First-principles data

- Bi6AuPd3Sb2 (space group R-3), Zn_Au defect, 1 of 4 replaced: DFT (r2SCAN) DOS within ~0.4 eV of EF 0.429 states/eV per atom
- SnSi6C4Ge3 (space group Cm): DFT (LDA) DOS within ~0.4 eV of EF 0.155 states/eV per atom
- ordered Hf0.5Zr1.5S3 (space group C2/m): DFT (r2SCAN) DOS within ~0.4 eV of EF 0.396 states/eV per atom
- PtIrSr6 (space group P-31c): DFT-PBEsol DOS within ~0.4 eV of EF 0.600 states/eV per atom